DFT results

Task: estimate the PBE+D4 result for ZnSiO3 (Cm, #8) (+2% biaxial strain parallel to (001), zero out-of-plane strain).
Answer: me* 0.30 m0

Q: What does DFT-PBEsol give for the lanthanum yttrium hafnium oxide LaYHf2O7 (Imma, #74) (-1% (100) biaxial strain)?
A: The me* is 0.67 m0.

Task: estimate the DFT (LDA) result for ordered Zr0.5Ti0.5O2 (P2_1, #4) (remark: doubtful).
Answer: me* 1.81 m0

Q: What does DFT-PBEsol give for the barium zirconium hafnium oxide Ba3ZrHf2O9 (P4/mmm, #123) (+1% biaxial strain parallel to (001), zero out-of-plane strain)?
A: The me* is 0.52 m0.

Q: What does optB86b-vdW give for the strontium titanium tin oxide Sr2TiSnO6 (Pmm2, #25) (remark: doubtful)?
A: The me* is 1.15 m0.

Q: What does PBE+D3(BJ) give for Ga4TeSe2S (R3m, #160) (-2.4% (0001) biaxial strain)?
A: The me* is 0.33 m0.

Q: What does DFT (LDA) give for K2SbNbO6 (Pmm2, #25)?
A: The me* is 0.23 m0.

Task: estimate the DFT (LDA) result for the yttrium aluminum oxide YAlO3 (R32, #155).
Answer: me* 0.51 m0

Q: What does LDA (VWN) give for the zinc tin oxide ZnSnO2 (P4mm, #99) (remark: doubtful)?
A: The me* is 0.33 m0.

Task: estimate the DFT (r2SCAN) result for α-Bi2O3 (+1.5% (010) biaxial strain).
Answer: me* 0.85 m0

Q: What does DFT-PBEsol give for Mg2Zn2STe3 (Pm, #6) (-0.8% (001) biaxial strain)?
A: The me* is 0.13 m0.

Q: What does mBJ give for MnGeO3 (R3c) (remark: not the ground state)?
A: The me* is 0.35 m0.

Q: What does DFT-PBEsol give for ordered AlAs0.875Sb0.125 (Pm, #6) (-1.2% uniaxial strain parallel to [010])?
A: The me* is 0.29 m0.

Q: What does DFT-PBE give for the bismuth indium oxide BiIn3O6 (R3, #146) (+2.4% biaxial strain parallel to (11-20), zero out-of-plane strain)?
A: The me* is 1.05 m0.

Task: estimate the RPBE result for Ga2AlBN4 (P-6m2, #187).
Answer: me* 0.35 m0

Q: What does rev-vdW-DF2 give for Ga2B2N3As (Pmm2, #25) (external pressure of 8 GPa)?
A: The me* is 0.42 m0.